tetragonal Nb7V [I4/mmm] by DFT (r2SCAN) -> bulk modulus 161 GPa